Ni2PdPtSi4Ti4 in Pm, No. 6, in the unit cell of Hf4PdPtNi2Si4 | HSE06 hybrid DFT | average electron effective mass 1.00 m_0
Ni3Pb4Pt2 in P3m1, No. 156, under 6 GPa pressure | HSEsol | N(E) within ~0.2 eV of EF 0.341 states/eV per atom
Au4W in I4/m, No. 87 | PET-OMat-S (machine-learned potential) (remark: without LO-TO splitting) | highest optical phonon frequency at Γ 139 cm^-1
Al3Cu3MoNb in Pmm2, No. 25 | r2SCAN meta-GGA | atomic volume 14.2 Å³ per atom
Al3CoNi in Imm2, No. 44 | PET-OMat-S (machine-learned potential) | atomic volume 13.3 Å³ per atom
Ba2CaRuSe6 in I4/m, No. 87 | DFT (PBEsol) | atomic volume 26.8 Å³ per atom
CoIr2W in I4/mmm, No. 139 | SCAN (remark: doubtful: it includes the strain energy of another functional's geometry) | energy per atom referenced to the Amm2 structure 6.12 meV atom⁻¹
Bi2GeO5 in Cmc2_1, No. 36, -1.2% uniaxial strain parallel to [010] | DFT (PBEsol) | hole effective mass mh* harmonically averaged over directions 1.459 m_0 | strain-induced change in total energy 0.693 meV atom⁻¹ | stress along the uniaxial loading direction (positive for tension) -1.189 GPa
AgLiS4Sc2 in Ima2, No. 46, in the unit cell of Sc2LiAgSe4 | HSE06 hybrid DFT | calculated minimum direct band gap 2.087 eV | hole effective mass mh* harmonically averaged over directions 0.797 m_0
CrPt5 in Pm, No. 6, in the unit cell of CrAu5 | DFT (PBEsol) | calculated band gap 0.00 eV
S2Sb9Se4 in P-1, No. 2 | DFT (PBEsol) | atomic volume 26.8 Å³ per atom
MoReS6Ti in Cm, No. 8, +2.4% uniaxial strain parallel to [100] | r²SCAN+D3(BJ) | unit-cell edge length a 15.62 angstrom | lattice parameter b 3.190 angstrom | unit-cell parameter c 7.029 angstrom | ρ_calc 5.329 g/cm^3 | mean nearest-neighbour (NN) spacing 2.387 angstrom | shortest Mo nearest-neighbour distance 2.394 angstrom
Pt2Ta3 in I4/mmm, No. 139 | DFT (PBEsol) | N(E) within ~0.2 eV of EF 0.691 states/eV per atom
4H-carborundum | LDA (VWN) | calculated band gap 2.18 eV; vs measured: band gap = 3.26 eV (4H, 300 K)
KRbTe5 in Cm, No. 8 | DFT (PBEsol) | atomic volume 36.7 Å³ per atom
CrHf2Zn in P4/mmm, No. 123 | r2SCAN meta-GGA | single-crystal elastic constant C13 97.12 GPa | single-crystal elastic constant C33 165.2 GPa | single-crystal elastic constant C44 45.18 GPa | Poisson's ratio (Hill) 0.329 | vL (polycrystal) 4.145 km/s | polycrystalline transverse sound velocity 2.093 km/s